DFT results

1. C15 HfCo2 [Fd-3m, #227]: PBE lattice parameter along the a axis 6.893 Å, crystal density 12.02 g/cc, average nearest-neighbor distance 2.577 Å, shortest Hf–neighbor distance in the first coordination shell 2.858 Å, distance from hafnium to the furthest atom in its first coordination sphere 2.985 Å [measured: a = 6.896 Å (C15, 298 K)]
2. SnSSe [P21/m, #11], +0.8% biaxial strain in the (100) plane: PBE+D3(BJ) total energy per atom referenced to zero strain 1.141 meV atom⁻¹, average in-plane stress (σ_xx + σ_yy)/2 (tensile > 0) 0.965 GPa
3. MnFeCo2 [P4/mmm]: MEAM (force field) G_Hill 56.67 GPa, Hill-averaged Young's modulus 154.9 GPa, elastic stiffness coefficient c11 211.8 GPa, elastic stiffness coefficient c12 192.3 GPa, elastic stiffness coefficient c13 174.9 GPa, elastic stiffness coefficient c33 240.9 GPa
4. SnReSe4 [P2/m, #10]: LDA (VWN) (remark: doubtful: the run may have ended in a false, metastable or unconverged electronic or spin state) net spin moment 0.1 μB per atom
5. Ni8PI [P-4, #81]: r2SCAN (remark: doubtful: it includes the strain energy of another functional's geometry) ΔE_f 0.2 eV atom⁻¹
6. Hf5Al2C3 [R-3m, #166], on the lattice of Ti5Al2C3: optB88-vdW mean density of states in a window of roughly ±0.2 eV centred on E_F 0.271 states/eV per atom
7. Ir2PtNiSi4 [Pm], -2% biaxial strain in the (001) plane: PET-OMat-S (machine-learned potential) volume 14 A^3/atom
8. ScGaAl2O6 [R3]: PBEsol crystal density 4.663 g/cc, average nearest-neighbor distance 1.897 Å, lattice parameter along the a axis 4.969 Å, length of lattice vector c 13.22 Å, Ga-site bond length averaged over the 6 nearest neighbours 2.010 Å
9. Cs5Cl3Br2 [Cmmm, #65], +2% uniaxial strain along [010], other dimensions held: PBE0@PBE calculated minimum direct band gap 6.723 eV
10. Ge3N4 [I-43d, #220]: HSE06@PBE calculated band gap 3.0 eV
11. spinel FeCr2S4 [Fd-3m, #227]: PBE lattice parameter along the a axis 9.903 Å, crystal density 3.941 g/cc, average nearest-neighbor distance 2.314 Å, shortest S–neighbor distance in the first coordination shell 2.280 Å, distance from sulfur to the furthest atom in its first coordination sphere 2.400 Å [measured: a = 9.966 Å (daubreeite, spinel type, 298 K, X-ray diffraction), density 3.81 g/cm³ (daubreelite, spinel)]
12. BaAlSiH [P3m1, #156], -0.5% biaxial strain in the (0001) plane: PBE (remark: doubtful) static relative permittivity 20